Computed values

amorphous Ga-Zn oxide (Ga:Zn = 1:1), Ga atom (bonded to 4 O at 1.83 to 1.90 Å), defect-free, quenched sample 8 / r2SCAN with semicore states (remark: such values missed their lab check; a learned potential made the glass; the sign means little, as η is near 1) / ⁷¹Ga QCC (C_Q) 14.8 MHz
non-crystalline In–Ga–Zn oxide with [In]:[Ga]:[Zn] = 1:3:6, Ga atom (bonded to 4 O; 2.58 Å from the defect) at an O vacancy (charge +2; the missing O was bonded to 1 Ga and 3 Zn; nearest metals Zn at 1.7 Å, Ga at 2.3 Å, Ga at 2.6 Å, Zn at 2.8 Å and Zn at 2.8 Å) / DFT-r2SCAN (remark: not checked against measurements; a learned potential made the glass; includes a lasting rearrangement of the glass; without the cell's charged background, about 0.2 eV higher per unit of positive charge; with the core hole its sign may differ) / initial-state ΔBE(Ga 1s) vs. the Ga mean in the defect-free film -0.40 eV / initial-state Ga 1s core-level binding energy shift relative to the same atom in the defect-free structure 0.20 eV
polar orthorhombic ZrO2 (space group Pca2_1) with 3.12% of the cations replaced by Zn and 3.12% by Mo, zero pressure, single Zr30ZnMoO64 SQS realization, uniform (no nucleation or domain walls) switching through the tetragonal phase / DFT (LDA) (remark: not checked against measurements) / ΔE_sw (switching barrier) 27.4 meV per formula unit / ΔE(reversed − initial), same dopant site occupancy -0.6 meV per formula unit / ferroelectric polarization P_s along c, half of the total reversal 2P_s 55.8 μC cm⁻²
single Mo adatom at an A step (with a square microfacet) of Zr(0001) / RPBE (remark: the same calculation in r2SCAN+rVV10 missed its lab check on barriers; the program warned about an electronic state; the slab's magnetism may be an artefact) / energy barrier for an adatom at the upper step edge to hop down to the lower terrace 0.082 eV